{"compound": "Cu2Si", "space_group": "Cmcm", "method": "r²SCAN", "DOS within ~0.2 eV of E_F [states/eV per atom]": 0.191, "direction-averaged ω_p [eV]": 5.528, "direction-averaged resistivity scaling figure of merit (ρ_0λ) [10⁻¹⁶ Ω m²]": 15.33, "total-energy difference E − E_P-62m [meV per atom]": -7.07}
{"compound": "ordered ZrS0.5Se0.5Te", "space_group": "P3m1", "system": "-0.8% strain applied along the [11-20] axis", "method": "HSE06+D3(BJ)", "theoretical band gap [eV]": 0.00}
{"compound": "Nb3S5Te", "space_group": "Cm", "method": "mBEEF", "remark": "doubtful: it includes the strain energy of another functional's geometry", "E_f [eV per atom]": -0.95}
{"compound": "MnNi5", "space_group": "Cmmm", "system": "shear strain of +3.38% between the [100] and [010] directions", "method": "PBEsol+DMFT", "largest long-lived d-shell local moment in the paramagnetic state [Bohr magnetons]": 3.484, "max. instantaneous d moment [Bohr magnetons]": 3.656}
{"compound": "Mg2NSnY", "space_group": "P4/mmm", "method": "PBEsol", "remark": "doubtful", "electron-phonon resistivity at 300 K [micro-ohm cm]": 39.8}
{"compound": "ordered Mg0.4Cd0.2Zn0.4S", "space_group": "I-4m2", "method": "r²SCAN+D3(BJ)", "remark": "doubtful: it includes the strain energy of another functional's geometry", "E_f [eV per atom]": -1.25}
{"compound": "AgAl2BaSi", "space_group": "I4mm", "method": "r²SCAN", "phonon contribution to the basal-plane electrical resistivity at 300 K [micro-ohm cm]": 16.55, "phonon contribution to the c-axis resistivity at 300 K [micro-ohm cm]": 165.1, "λ_e-ph": 0.279, "electronic mean free path at T = 300 K [nm]": 11.96}
{"compound": "CrIr2Zn", "space_group": "Cmmm", "method": "r²SCAN", "cell parameter a [Å]": 3.868, "cell length b [Å]": 3.870, "c [Å]": 7.098, "ρ_calc [g/cm³]": 15.69, "mean nearest-neighbour (NN) spacing [Å]": 2.594, "mean nearest-neighbour (NN) distance of chromium for a coordination number of 12 [Å]": 2.621}
{"compound": "HfN3Sc2", "space_group": "I4/mmm", "method": "HSE06", "E_f [eV per atom]": -2.05}
{"compound": "CGaTa2 MAX phase", "system": "ε_biax = +1.2% in the (0001) plane", "method": "r²SCAN", "atomic volume [A^3/atom]": 14.3}
{"compound": "Ga2SnTe", "space_group": "I-42d", "method": "HSE06", "atomic volume [A^3/atom]": 30.1}
{"compound": "In2OsTi", "space_group": "F-43m", "method": "SevenNet-l3i5 (machine-learned potential)", "E_f [eV per atom]": 0.23}